| crystal | space group | case | method | result |
|---|---|---|---|---|
| monoclinic GaInSc2N4 | C2/m | - | PBEsol | lowest optical phonon at the zone centre (negative if imaginary) 114.0 cm⁻¹; mean lattice thermal conductivity at 300 K 5.321 W/(m K); mean lattice thermal conductivity at 300 K with a single isotope of each element 5.327 W/(m K) |
| orthorhombic ZnNiLa2 | Amm2 | +3% biaxial strain parallel to (001), zero out-of-plane strain | r2SCAN | lowest optical phonon at the zone centre (negative if imaginary) 31.44 cm⁻¹ |